r2SCAN run on SrAu2In4 (Cmmm) finished: reflectance (450 nm) = 76 %, reflectance (550 nm) = 76 %, reflectance (633 nm) = 76 %, reflectance (650 nm) = 77 %
r2SCAN run on MgTiRhZn (P4mm) finished: reflectance (450 nm) = 50 %, reflectance (550 nm) = 52 %, reflectance (633 nm) = 50 %, reflectance (650 nm) = 49 %
r2SCAN run on CaAu4In5 (C2/m) finished: reflectance (450 nm) = 74 %, reflectance (550 nm) = 76 %, reflectance (633 nm) = 75 %, reflectance (650 nm) = 75 %
r2SCAN run on Y2TiRh5B2 (P4/mbm) finished: reflectance (450 nm) = 47 %, reflectance (550 nm) = 46 %, reflectance (633 nm) = 47 %, reflectance (650 nm) = 48 %
r2SCAN run on Mg6ZnIn (P4/mmm) finished: reflectance (450 nm) = 84 %, reflectance (550 nm) = 83 %, reflectance (633 nm) = 88 %, reflectance (650 nm) = 89 %
r2SCAN run on Mg5Pt6Sb (Immm) finished: reflectance (450 nm) = 52 %, reflectance (550 nm) = 54 %, reflectance (633 nm) = 58 %, reflectance (650 nm) = 59 %
r2SCAN run on MgZr2Co2 (P4/mbm) finished: reflectance (450 nm) = 51 %, reflectance (550 nm) = 54 %, reflectance (633 nm) = 55 %, reflectance (650 nm) = 55 %
r2SCAN run on Nb3WMo2 (Imma) finished: reflectance (450 nm) = 56 %, reflectance (550 nm) = 53 %, reflectance (633 nm) = 57 %, reflectance (650 nm) = 59 %
r2SCAN run on Sr2CaGeO (P4/mmm) finished: reflectance (450 nm) = 36 %, reflectance (550 nm) = 35 %, reflectance (633 nm) = 35 %, reflectance (650 nm) = 35 %
r2SCAN run on Cu2ZnSi (R3m) finished: reflectance (450 nm) = 61 %, reflectance (550 nm) = 72 %, reflectance (633 nm) = 75 %, reflectance (650 nm) = 74 %
r2SCAN run on Sc3IrCu2 (P-3m1) finished: reflectance (450 nm) = 34 %, reflectance (550 nm) = 45 %, reflectance (633 nm) = 43 %, reflectance (650 nm) = 44 %
r2SCAN run on Mg6RuGa2 (P-62m) finished: reflectance (450 nm) = 63 %, reflectance (550 nm) = 68 %, reflectance (633 nm) = 69 %, reflectance (650 nm) = 69 %